Simulation summary

compound  space group  case  functional  remark  result
Ni2Se3  R-3  -1% (0001) biaxial strain  HSE06  -  theoretical energy gap 0.00 eV
Sc3CoPt2  P4/mmm  under 4 GPa  r²SCAN-L  -  near-Fermi-level density of states (DOS, window half-width ≈ 0.2 eV) 0.465 states/eV per atom; spin polarisation of the electronic states near the Fermi level 12.57 %
LaPtAlO6  P312  -  optB88-vdW  -  average volume per atom 13.3 A^3/atom
Ba2Pb4HfO8  I4/mmm  at 9 GPa  SevenNet-l3i5 (machine-learned potential)  -  average volume per atom 17.8 A^3/atom
Mn3N  P6322  +1.6% (10-10) biaxial strain  HLE17  -  magnetization M 2.54 Bohr magnetons per atom
YGeNO2  I212121  cell parameters taken from YTiNO2  r2SCAN  -  theoretical energy gap 0.95 eV
AgCd2AlSe4  I-42m  -  r2SCAN  -  conduction-band effective mass 0.13 mₑ
Sr2CoN2O8  C2/m  under 8 GPa  r2SCAN  doubtful: the cells may be in different spin or electronic states, so their differences needn't come from the stated change  length of lattice vector a 11.09 Å; lattice constant b 4.703 Å; c-axis length 6.096 Å; density 4.202 g/cc; mean nearest-neighbour (NN) spacing 1.573 Å; minimum first-shell distance around O 1.308 Å
Na2AgPd3Al4  P-4m2  -  PBEsol  -  average volume per atom 18.6 A^3/atom
RuPdPt6Ge4  Pm  -  HSE06  -  near-Fermi-level density of states (DOS, window half-width ≈ 0.4 eV) 0.217 states/eV per atom
Sr2HgGe  P4/mmm  P4/mmm order with 33% unlike pairs  PBEsol  -  refractive index at 193 nm 0.774
TiSnPt2S8  C2/m  -  PBEsol  -  conduction-band effective mass 0.36 mₑ
C4N5S3  P-1  +1% (100) biaxial strain  r²SCAN+D3(BJ)  -  theoretical energy gap 0.00 eV
HfTiC  R3m  -  SevenNet-l3i5 (machine-learned potential)  -  average volume per atom 15.3 A^3/atom
Zr3PtNiAgAl3  P-6  -  HISS  -  near-Fermi-level density of states (DOS, window half-width ≈ 0.2 eV) 0.379 states/eV per atom
Ti4C3O  R-3m  -  r2SCAN  -  ΔHf -1.52 eV per atom
ordered Ba0.5Ca0.5TaO3  P4/mmm  -  r²SCAN+rVV10  -  near-Fermi-level density of states (DOS, window half-width ≈ 0.2 eV) 0.241 states/eV per atom
HfPtAu7  Imm2  -  r2SCAN  -  near-Fermi-level density of states (DOS, window half-width ≈ 0.2 eV) 0.448 states/eV per atom
VFeAs2  Pmc21  ferromagnetic alignment  HSE06  -  theoretical energy gap 0.00 eV
MgNi2  Pnma  -  HSE06  -  elastic Debye temperature θD 402.1 K
T′-phase lanthanum cuprate  -  -  optB88-vdW  -  near-Fermi-level density of states (DOS, window half-width ≈ 0.2 eV) 0.176 states/eV per atom
arsenopyrite-type iridium pernitride  -  uniaxial strain ∥ [010]: +1%, transverse dimensions constant  GLLB-SC  -  theoretical minimum vertical band gap 1.217 eV
ordered Ga0.25Al0.75P0.5Sb0.5  Amm2  -3% uniaxial deformation along [001]  DD-RSH-CAM  -  theoretical energy gap 1.13 eV
Nb7Pt  R-3m  -  PBEsol  -  bulk modulus B0 201 GPa
ordered SnS1.5Se0.5  C2/m  -  HSE06@PBE  -  theoretical energy gap 1.87 eV
SnGe3Si10  R3m  -2% (0001) biaxial strain  PBEsol  -  near-Fermi-level density of states (DOS, window half-width ≈ 0.4 eV) 0.113 states/eV per atom; energy difference ΔE with respect to the unstrained lattice 9.362 meV/atom; mean in-plane stress σ∥ (positive = tensile) -3.529 GPa
BaAsP2  P-1  -  PBEsol  -  average volume per atom 24.8 A^3/atom
ZnCdHg4S2Se4  Cm  +3% (100) biaxial strain  vdW-DF2  -  average volume per atom 31.6 A^3/atom
Co3NiCu2  Amm2  -  AM05  -  near-Fermi-level density of states (DOS, window half-width ≈ 0.2 eV) 1.206 states/eV per atom; spin polarisation of the electronic states near the Fermi level -70.65 %; maximum site-projected spin moment 1.617 μ_B
ZrTaSi  P-62m  -  PBEsol  -  average volume per atom 17.5 A^3/atom
ordered Ge0.75Si0.25  Pmma  -  r2SCAN  -  theoretical minimum vertical band gap 0.825 eV
Y2Cr2C3  C2/m  -  PET-OMat-S (machine-learned potential)  -  average volume per atom 13.4 A^3/atom